Calculated properties

Within RPBE//rev-vdW-DF2, the step with initial state cyclo[C(CH(CH₃)₂)CHCHC(CH₂)CHCH]* and final state cyclo[C(C(CH₃)₂)CHCHC(CH₂)CHCH]* + H* on Ru (0001) is found to have a barrier height from the adsorbed reactant to the transition state of 0.68 eV. Within rev-vdW-DF2, the reaction Mo((CH3)3CN)* → Mo(CH3C(CH2)(CH3)N)* + H* on Mo/N-terminated β-Mo2N(001) (remark: this method missed its lab check; the program warned about an electronic state) is found to have a barrier height from the adsorbed reactant to the transition state of 0.85 eV. Within optB88-vdW//rev-vdW-DF2, HI* + * → H* + I* on Co/Si-terminated CoSi(100), with * a surface site (remark: the same calculation in rev-vdW-DF2 missed its lab check; the saddle is mainly another motion than the bond's breaking) is found to have a barrier height from the adsorbed reactant to the transition state of 0.06 eV and a transition-state energy referenced to the vapor-phase reactant of -0.71 eV. Within r²SCAN+rVV10//rev-vdW-DF2, the elementary step CCHCHCC* + * → CHCC* + CHC* on Mo(111) (remark: the same calculation in rev-vdW-DF2 missed its lab check; a much lower path may exist) is found to have a barrier height from the adsorbed reactant to the transition state of 1.13 eV. Within optB88-vdW//rev-vdW-DF2, cleavage of CH₃C* into CH₃* and adsorbed carbon on θ-CuAl₂(001) terminated by Al (remark: the same calculation in rev-vdW-DF2 missed its lab check) is found to have a barrier height from the adsorbed reactant to the transition state of 1.96 eV. the reaction HfI* → Hf* + I* on Si-terminated HfSi(210) (axes b < c < a) was studied in RPBE//rev-vdW-DF2 (remark: the top lies below the separated reactants or products), where its barrier height from the adsorbed reactant to the transition state equals 0.91 eV. Within rev-vdW-DF2, the reaction Al(C2H5)2(EtCp)* → Al(C2H5)(EtCp)* + C2H5* on Al/Co-terminated CoAl(110) (remark: this method missed its lab check) is found to have a barrier height from the adsorbed reactant to the transition state of 0.02 eV and a transition-state energy referenced to the vapor-phase reactant of -3.05 eV. dissociation of adsorbed CO₂ into adsorbed CO and an adsorbed O atom on Si-terminated MnP-type RhSi(011) (axes b < a < c) was studied in r²SCAN+rVV10//rev-vdW-DF2 (remark: the same calculation in rev-vdW-DF2 missed its lab check), where its barrier height from the adsorbed reactant to the transition state equals 0.70 eV and its transition-state energy referenced to the vapor-phase reactant equals -0.21 eV. Within r²SCAN+rVV10//rev-vdW-DF2, the loss of one H atom from adsorbed CF₃C(O)CCOH to the Ir(211) surface, leaving CF₃C(O)CCO* and H* (remark: the same calculation in rev-vdW-DF2 missed its lab check) is found to have a barrier height from the adsorbed reactant to the transition state of 0.87 eV and a transition-state energy referenced to the vapor-phase reactant of -4.10 eV. Within rev-vdW-DF2, the reaction Ti(CH3)2Cp2* → Ti(CH3)Cp2* + CH3* on Si-terminated C49-TiSi2(021) (axes a < c < b) (remark: this method missed its lab check; only an estimate, as no saddle converged) is found to have a barrier height from the adsorbed reactant to the transition state of 0.30 eV and a transition-state energy referenced to the vapor-phase reactant of -0.96 eV. dissociation of adsorbed cyclo[C(CHCH₂)CHCHCHCH] into cyclo[C(CHCH)CHCHCHCH]* and H* on Rh(111) was studied in optB88-vdW//rev-vdW-DF2 (remark: the same calculation in rev-vdW-DF2 missed its lab check), where its barrier height from the adsorbed reactant to the transition state equals 0.64 eV. N(CH₃)₃ transfer from adsorbed AlH(N(CH₃)₃) to the Ni(111) surface (leaving adsorbed AlH) was studied in RPBE//rev-vdW-DF2 (remark: only an estimate, as no saddle converged; further bonds break past the saddle), where its barrier height from the adsorbed reactant to the transition state equals 1.41 eV. Within r²SCAN+rVV10//rev-vdW-DF2, the decomposition of MoOBr₃* into MoOBr₂* and Br* over the Mo/Si-terminated (110) facet of MoSi₂ in its tetragonal phase (remark: the same calculation in rev-vdW-DF2 missed its lab check) is found to have a barrier height from the adsorbed reactant to the transition state of 0.17 eV. Within rev-vdW-DF2, AlCl* → Al* + Cl* on Al-terminated RuAl(100) (remark: this method missed its lab check) is found to have a barrier height from the adsorbed reactant to the transition state of 0.23 eV and a transition-state energy referenced to the vapor-phase reactant of -1.23 eV. Cl atom transfer from adsorbed Si₂Cl₆ to the Si-terminated Mo₃Si(110) surface, leaving SiCl₂SiCl₃* was studied in rev-vdW-DF2 (remark: this method missed its lab check; DFT didn't follow the whole path), where its barrier height from the adsorbed reactant to the transition state equals 0.02 eV and its transition-state energy referenced to the vapor-phase reactant equals -0.63 eV. SiH₂N(CH₃)₂* -> SiHN(CH₃)₂* + H* on PtSi(011) with Si termination, in the b < a < c setting was studied in r²SCAN+rVV10//rev-vdW-DF2 (remark: the same calculation in rev-vdW-DF2 missed its lab check), where its barrier height from the adsorbed reactant to the transition state equals 1.01 eV. Within RPBE//rev-vdW-DF2, I atom transfer from adsorbed NbI₄ to the Si-terminated NbSi₂(101̄2) surface, leaving NbI₃* (remark: the surface itself rearranges) is found to have a barrier height from the adsorbed reactant to the transition state of 0.19 eV. Within optB88-vdW//rev-vdW-DF2, the reaction CH3C(CH2)NC* → CH3C(CH2)N* + C* on Ni/Si-terminated NiSi(111) (remark: the same calculation in rev-vdW-DF2 missed its lab check; the surface itself rearranges; the barrier may be far too high, as the path may not begin at the reactant's lowest pose) is found to have a barrier height from the adsorbed reactant to the transition state of 1.31 eV. the surface dissociation step CH₃CH₂CH₂* + * → CH₃CHCH₂* + H* on Al/Ni-terminated NiAl(110) was studied in optB88-vdW//rev-vdW-DF2 (remark: the same calculation in rev-vdW-DF2 missed its lab check), where its barrier height from the adsorbed reactant to the transition state equals 0.73 eV. Within RPBE//rev-vdW-DF2, the reaction Cu(CH3C(O)CHC(CH2)O)(acac)* → Cu(acac)* + CH3C(O)CHC(CH2)O* on Cu(111) (acac: acetylacetonate) is found to have a barrier height from the adsorbed reactant to the transition state of 0.51 eV. AlCl₃I* ⟶ AlCl₃* + I* at the Al-terminated (110) facet of γ-phase TiAl was studied in r²SCAN+rVV10//rev-vdW-DF2 (remark: the same calculation in rev-vdW-DF2 missed its lab check; the slab's lower magnetic state isn't used), where its barrier height from the adsorbed reactant to the transition state equals 0.75 eV. SiIOH* → SiOH* + I* on the Si-terminated tetragonal WSi₂(112) surface was studied in rev-vdW-DF2 (remark: this method missed its lab check), where its barrier height from the adsorbed reactant to the transition state equals 0.09 eV. the reaction Ru(tmm)(CO)2* → Ru(tmm)(CO)* + CO* on Ru/Si-terminated CsCl-type RuSi(110) (tmm: trimethylenemethane) was studied in RPBE//rev-vdW-DF2, where its barrier height from the adsorbed reactant to the transition state equals 0.35 eV. Within RPBE//rev-vdW-DF2, the reaction Al(C2H5)(Cp)* → Al(Cp)* + C2H5* on Al/Rh-terminated RhAl(110) is found to have a barrier height from the adsorbed reactant to the transition state of 0.81 eV.